{"compound": "wurtzite GaN", "space_group": "P6₃mc, #186", "system": "cobalt replacing gallium (Co(Ga))", "method": "r²SCAN, against HSE06's band edges", "defect's donor level, below the conduction-band bottom [eV]": 2.53, "defect's acceptor level, above the valence-band top [eV]": 1.87, "defect's deepest level, from the nearer band edge [eV]": 1.33}
{"compound": "cubic cadmium zinc selenide CdZn₃Se₄", "space_group": "P-43m, #215", "system": "thallium replacing cadmium (Tl(Cd))", "method": "r²SCAN, against HSE06's band edges", "defect's donor level, below the conduction-band bottom [eV]": 0.50, "defect's deepest level, from the nearer band edge [eV]": 0.50}